Simulation summary

[HSE06] ZnSb2O6 (space group P42/mnm): magnetic moment per atom = 0.00 Bohr magnetons per atom
[r²SCAN+D4] iridium ditelluride (space group P-3m1): magnetic moment per atom = 0.00 Bohr magnetons per atom
[r²SCANh] Sr16Ca7HfGeW7O48 (space group P1): magnetic moment per atom = 0.00 Bohr magnetons per atom
[PBEsol] Li4 Mo4 N16 Re3 Ta3 (space group Amm2): magnetic moment per atom = 0.00 Bohr magnetons per atom
[PBEsol] Ge2 Sm1 Th1 (space group Cmcm) (remark: 4f moments left out): magnetic moment per atom = 0.00 Bohr magnetons per atom
[r2SCAN] disodium metasilicate (space group P6_3mc): magnetic moment per atom = 0.00 Bohr magnetons per atom
[r²SCAN+D4] bismuth copper oxysulfide (space group P4/nmm): magnetic moment per atom = 0.00 Bohr magnetons per atom
[r²SCAN+rVV10] tetragonal niobium oxide phosphate: magnetic moment per atom = 0.00 Bohr magnetons per atom
[r2SCAN] La5 Mg1 (space group P4/mmm): magnetic moment per atom = 0.00 Bohr magnetons per atom
[r2SCAN] LiGdHg22Cd8S32 (space group P-42m) (remark: the magnetic order is undecided): magnetic moment per atom = 0.11 Bohr magnetons per atom
[PBE0] Ca16Si7PoO32 (space group Pm): magnetic moment per atom = 0.00 Bohr magnetons per atom
[r2SCAN] Ga2 Ru1 (space group Fddd): magnetic moment per atom = 0.00 Bohr magnetons per atom
[HSE06] CuGa7Al7BiAs16 (space group C2): magnetic moment per atom = 0.00 Bohr magnetons per atom
[r2SCAN] Ba1 Hf1 N7 O3 Ti7 (space group I4/mmm): magnetic moment per atom = 0.00 Bohr magnetons per atom
[HSE06] Al1 As4 Si3 (space group P4_332): magnetic moment per atom = 0.00 Bohr magnetons per atom
[r2SCAN] Lu1 Si2 Th1 (space group C2/c): magnetic moment per atom = 0.00 Bohr magnetons per atom
[HSE06] ordered NaGe0.5Si0.5S2 (space group Pmn2_1): magnetic moment per atom = 0.00 Bohr magnetons per atom
[r²SCAN+rVV10] Sc11Te16 (space group C2/m): magnetic moment per atom = 0.00 Bohr magnetons per atom
[r²SCAN+rVV10] CuPt-ordered Ga0.5Al0.5As: magnetic moment per atom = 0.00 Bohr magnetons per atom
[r2SCAN] Lu1 O6 Sc3 (space group R3): magnetic moment per atom = 0.00 Bohr magnetons per atom
[r2SCAN] W6Re8Os (space group P42/mnm): magnetic moment per atom = 0.00 Bohr magnetons per atom
[r2SCAN] indium trifluoride (space group R-3c): magnetic moment per atom = 0.00 Bohr magnetons per atom
[r2SCAN] LiEr3Ir2 (space group P-3m1) (remark: 4f moments left out): magnetic moment per atom = 0.00 Bohr magnetons per atom
[r2SCAN] strontium monoxide (space group P4/mnc): magnetic moment per atom = 0.00 Bohr magnetons per atom